DFT results

According to r2SCAN, GaN (P63mc) with Sn on 6.25% of the N sites (2.7×10²¹ cm⁻³) (periodic array of neutral dopants, at the undoped r2SCAN lattice, no spin-orbit coupling) (remark: not checked against measurements) has a computed band center of the minority-spin Sn p states within the gap relative to E_VBM of 1.29 eV, a computed lowest energy of the minority-spin Sn p-like state in the forbidden gap, measured from the valence-band maximum of 0.79 eV, a computed top of the minority-spin Sn p impurity band in the band gap, measured from the valence band maximum of 1.82 eV, an occupation of the in-gap Sn p level in the minority-spin channel of 100 % and an on-site Sn contribution to the minority-channel Sn p state in the forbidden gap of 35 %.